Calculated properties

At the r2SCAN+rVV10 level, Cs<sub>2</sub>PtC<sub>2</sub> (11-20) deposited on MgF<sub>2</sub> (101) shows an interfacial work of separation of 0.36 J m-2, a closest atomic contact across the interface of 2.78 Å and an interface dipole Δ of -1.36 eV. At the r2SCAN+rVV10 level, Ni (111) on BaF<sub>2</sub> (111) (fluorite structure) shows an interface distance d<sub>int</sub> of 2.22 Å. At the r2SCAN+rVV10 level, ZrRu (100) deposited on MgO (100) (remark: this method failed a lab check: work of separation) shows an interfacial work of separation of 1.39 J m-2. According to r2SCAN+rVV10 with HSE06 band edges, Au (111) on HfO<sub>2</sub> (−111) (baddeleyite structure) has an n-type SBH of 2.43 eV. Measurements on Au on HfO2 find a Schottky barrier for electrons of 3.7 eV (film, internal photoemission). At the r2SCAN with HSE06 band edges level, Pt<sub>3</sub>Y/a-HfSiO<sub>4</sub> (remark: a learned potential made the glass; doubtful) shows a p-type SBH of 4.292 eV. At the r2SCAN+rVV10 level, WC (11-20) deposited on TiAl<sub>3</sub> (112) shows an interfacial work of separation of 4.42 J m-2, a closest atomic contact across the interface of 2.08 Å and a contact potential difference Φ(WC) − Φ(TiAl<sub>3</sub>) of 0.60 eV. According to r2SCAN+rVV10 with HSE06 band edges, the Ti<sub>2</sub>O (10-10)/AgAlO<sub>2</sub> (10-10) interface (remark: this method failed a lab check: a barrier's change between two metals on one substrate) has an n-type SBH of 0.24 eV and a p-type SBH of 2.64 eV. According to HSE06 + SOC, In0.25Al0.375Ga0.375P/Al0.0625Ga0.9375P on GaP(001) has a conduction-band edge of Al<sub>0.0625</sub>Ga<sub>0.9375</sub>P above that of In<sub>0.25</sub>Al<sub>0.375</sub>Ga<sub>0.375</sub>P of 0.271 eV, a valence-band edge of In<sub>0.25</sub>Al<sub>0.375</sub>Ga<sub>0.375</sub>P above that of Al<sub>0.0625</sub>Ga<sub>0.9375</sub>P of -0.057 eV, a calculated E<sub>g</sub>(In<sub>0.25</sub>Al<sub>0.375</sub>Ga<sub>0.375</sub>P) of 2.011 eV and a calculated E<sub>g</sub>(Al<sub>0.0625</sub>Ga<sub>0.9375</sub>P) of 2.225 eV. According to r2SCAN+rVV10, monolayer MoS2 on W(110) (remark: the sheet didn't stay whole) has an unrelaxed work of separation W<sub>sep</sub> of 1.924 J m-2, a vertical distance between the monolayer and the surface of 2.216 Å, a work function Φ of the contact of 4.898 eV and an E<sub>vac</sub>(with sheet) − E<sub>vac</sub>(without sheet) of 0.047 eV. At the r2SCAN+rVV10 level, Fm-3m Ni(100) on P213 PdGa(100) shows an interfacial work of separation of 3.80 J m-2, a closest atomic contact across the interface of 2.35 Å and a contact potential difference Φ(Ni) − Φ(PdGa) of 0.51 eV. According to r2SCAN+rVV10 with HSE06 band edges, Fm-3m Xe(100) on P4/nmm AgLaOS(102) has a valence-band edge of Xe above that of AgLaOS of -3.15 eV and a conduction-band edge of Xe above that of AgLaOS of 1.43 eV. According to dielectric-dependent hybrid r2SCAN, copper indium telluride (No. 122) has a calculated E<sub>g</sub>^SOC of 0.80 eV. As measured, CuInTe2 (I-42d) has a band gap of 1.01 eV (chalcopyrite). According to DFT (r2SCAN), the NiAs/Cd<sub>2</sub>SeTe (110) contact has an interfacial energy of 0.91 J m-2. At the r2SCAN+rVV10 level, NbPd<sub>3</sub> (001) deposited on Cu<sub>2</sub>ZnGeSe<sub>4</sub> (001) shows a closest atomic contact across the interface of 2.55 Å and an interface dipole Δ of 0.02 eV. At the r2SCAN+rVV10 with HSE06 band edges level, Fd-3m SrPd2(111) on P41212 SiO2(101) (remark: this method failed a lab check: a barrier's change between two metals on one substrate) shows an n-type SBH of 2.97 eV and a p-type SBH of 4.58 eV. At the r2SCAN with HSE06 band edges level, the La<sub>3</sub>In/Si (100) contact (remark: this method failed its lab check) shows an n-type SBH of 0.10 eV and a p-type SBH of 1.02 eV.